Calculated properties

Calculations on La solute in Cu at 800 K with r2SCAN yield a ΔG_seg at grain boundaries of -1.87 eV, a solute segregation energy at the strongest trapping site of -2.42 eV and a solute misfit volume of 22.4 Å^3. Calculations on P63/mmc RhTe(10-10) on F-43m BAs(110) with r2SCAN+rVV10 yield a shortest nearest-neighbor distance across the interface of 1.93 Å and an interface dipole barrier of -0.222 eV. Calculations on single-layer TiS3 in contact with NbC(100) with r2SCAN+rVV10 (remark: the sheet didn't stay whole) yield an unrelaxed work of separation W_sep of 0.861 J m⁻², a monolayer–substrate separation of 2.95 Å, a contact work function of 3.71 eV and a vacuum-level shift ΔE_vac upon sheet adsorption of 1.16 eV. With r2SCAN+rVV10 with HSE06 band edges, we obtain for single-layer MoSe2 in contact with VS2 (remark: this method failed a lab check: a barrier's change between two contacts, against spectra) a Schottky barrier Φn of 1.48 eV and a Schottky barrier Φp of 0.327 eV. With r2SCAN+rVV10 with HSE06 band edges, we obtain for monolayer MoS2 on Rh(111) (remark: this method failed a lab check: a barrier's change between two contacts, against spectra) a Schottky barrier Φn of 0.869 eV and a Schottky barrier Φp of 1.21 eV. With r2SCAN+rVV10 with HSE06 band edges, we obtain for the cubic CaS(100)/rhombohedral RbTmS2(10-11) interface, fit 2 (remark: 4f levels left out) a VBO (CaS − RbTmS2) of 0.752 eV and a CBO (CaS − RbTmS2) of 0.965 eV. With r2SCAN+rVV10, we obtain for cubic GaSb(110) on cubic RbI(100), fit 2 a work of separation W_sep of 0.173 J m⁻², a shortest nearest-neighbor distance across the interface of 2.88 Å and an interface dipole barrier of 0.725 eV. With r2SCAN+rVV10 with HSE06 band edges, we obtain for I4/mmm In(101) on Fm-3m Be2C(111) (remark: this method failed a lab check: a barrier's change between two metals on one substrate) a Schottky barrier Φn of 1.22 eV and a Schottky barrier Φp of 0.687 eV.